Computed values

Crystal; Symmetry; Functional; Remark; Heat of formation [eV/atom]; expt.
Sc3YAl2N6; C2/m; MACE-MPA-0 (machine-learned potential); -; -1.5; -
trigonal AuBiS2; No. 156; PBE+D3(BJ); -; 0.0; -
trigonal In2AlSb3; No. 156; PBEsol; -; -0.1; -
tetragonal CsSb4F13; No. 82; r2SCAN; -; -2.6; -
hexagonal Pt2Si; No. 194; MACE-MPA-0 (machine-learned potential); doubtful: it relaxed to a cell whose proportions differ from the given one's by over 8%; -0.4; Pt2Si (I4/mmm): formation enthalpy = -213.4 kJ/mol
Bi2O2ICl; Pmn21; PBE+D3(BJ); -; -1.2; -
TaNb3CN3; R3m; PBEsol; doubtful: it includes the strain energy of another functional's geometry; -1.2; -
tetragonal Fe6PtMn; No. 123; PBEsol; -; 0.0; -